Simulation summary

Within r2SCAN+rVV10, the band of the O-H stretch of OH bonded to Si (one mode per cell) at the reacting site before the step O-Ru(C5H5)* + HCOOH → O-Ru(O2CH)* + CpH (earlier: RuCp2 binds at O-H and loses Cp as CpH) on hydroxylated α-cristobalite SiO2(101) (single silanols, 4.9 OH/nm²) (lateral cell size 1.6 nm²) (remark: such values missed their lab check in r2SCAN+rVV10) is found to have a harmonic vibrational frequency of 3775 cm^-1, a band position with Morse anharmonic correction of 3585 cm^-1 and a harmonic band position after H → D exchange of 2749 cm^-1.
Within rev-vdW-DF2, the band of the rock of SiH3 bonded to Si (2 modes per cell) at the reacting site after the step Si2H6(g) → Si2H5* + H* (at two bonded surface atoms (bare Si and bare Ge)) on otherwise H-saturated Si(110) surface (lateral cell size 1.3 nm²) (remark: the product may have lower forms) is found to have a mean harmonic wavenumber weighted by IR intensity of 489 cm^-1.